First-principles data

crystal & case & functional & remark & result \\
\hline
Zn in place of Ge or Si at the interface of Si on Si0.75Ge0.25(001) & 0.83×10¹⁴ per cm² & r2SCAN & the alloy is an ordered stand-in & segregation energy (from the interior of Si0.75Ge0.25) 0.01 eV; segregation energy (from the interior of Si) -0.22 eV \\
P4/ncc Sr3SiO5(101) on Cmc21 Ag2GeS3(100) & - & r2SCAN+rVV10 with HSE06 band edges & - & valence offset (film less substrate) -0.60 eV; conduction offset (film less substrate) 3.40 eV \\
tungsten disulfide monolayer covered by B0.8P0.2O1.7 & - & r2SCAN with hybrid band edges & a learned potential made the glass; this method failed its lab check & electron barrier 3.756 eV; hole barrier 4.152 eV \\
tetragonal Zr3GeO8(001) deposited on orthorhombic nickel monosilicide (001) & - & r2SCAN+rVV10 & this method missed its lab check & static permittivity of the film along the normal 15.7 \\
cubic dititanium carbide (110)/cubic rubidium iodide (110) contact & - & r2SCAN+rVV10 with HSE06 band edges & this method failed a lab check: a barrier's change between two metals on one substrate & electron barrier 0.64 eV; hole barrier 3.96 eV \\
Cmcm Fe3Al2Si4(021) on I4/mmm In(001) & - & r2SCAN+rVV10 & - & work of separation 1.84 J/m²; shortest distance across 2.55 Å; contact potential 0.50 eV \\
Ga in place of Ge or Si at the interface of Ti5Si3(0001) on Si0.5Ge0.5(111) & 1.88×10¹⁴ per cm² & HSE06 & another sort of site lies lower; an idealized interface; the same calculation in r2SCAN failed its lab check & shift of the electron barrier (doped less clean) 0.08 eV \\
orthorhombic copper germanide (001) deposited on cubic germanium(100) & - & r2SCAN+rVV10 & - & shortest distance across 2.41 Å; interface dipole 0.00 eV \\
1L-indium monoselenide/1L-mercuric iodide & - & HSE06 with r2SCAN's spin-orbit shift & - & calculated lower sheet's gap 2.560 eV; calculated upper sheet's gap 2.388 eV \\
cubic tetrairon nitride (110) deposited on monoclinic Pt5Se4(001) & - & r2SCAN+rVV10 & - & work of separation 2.56 J/m²; shortest distance across 2.47 Å; contact potential -1.32 eV \\
MoNi3 on GaAs(110) & - & r2SCAN with HSE06 band edges & this method failed its lab check & electron barrier 0.52 eV; hole barrier 0.71 eV \\
tetragonal SrGa4(112)/tetragonal tin monoxide (001) contact & - & r2SCAN+rVV10 with HSE06 band edges & this method failed a lab check: a barrier's change between two metals on one substrate & electron barrier -0.25 eV; hole barrier 0.49 eV \\